{"compound": "Sb3AsS6", "space_group": "P2_1/m", "system": "substitutional P on the S site (site 3 of 6), substituted fraction x = 1/24", "method": "r²SCAN+D3(BJ)", "ΔE_sub [eV]": 1.44}
{"compound": "Mo3Rh5", "space_group": "Amm2", "system": "substitutional W on the Mo site (site 3 of 3), substituted fraction x = 1/12", "method": "DFT (PBEsol)", "ΔE_sub [eV]": 0.01}
{"compound": "Sb2Se2Te", "space_group": "R-3m", "system": "substitutional W on the Sb site, substituted fraction x = 1/14", "method": "HSE06 hybrid DFT", "remark": "doubtful: it includes the strain energy of another functional's geometry", "ΔE_sub [eV]": 0.94}
{"compound": "Ti4VGa3", "space_group": "I4/mmm", "system": "substitutional Sn on the Ga site (8-fold site), substituted fraction x = 1/12", "method": "DFT (PBEsol)", "ΔE_sub [eV]": 0.39}
{"compound": "zinc-blende SiGe", "system": "substitutional S on the Ge site, substituted fraction x = 1/27", "method": "MACE-MPA-0 (machine-learned potential)", "ΔE_sub [eV]": 0.70}
{"compound": "ScAl2CNO", "space_group": "R-3m", "system": "Cl substituting for O, 1 in 8", "method": "r2SCAN meta-GGA", "ΔE_sub [eV]": 5.30}
{"compound": "Cs2Sb2Al2O7", "space_group": "P-3m1", "system": "Ba substituting for Cs, 1 in 6", "method": "HSE06 hybrid DFT", "remark": "doubtful: it includes the strain energy of another functional's geometry", "ΔE_sub [eV]": 0.11}
{"compound": "PdNiSb", "space_group": "F-43m", "system": "Pb substituting for Sb, 1 in 8", "method": "PET-MAD-S 1.6 (machine-learned potential)", "ΔE_sub [eV]": 0.82}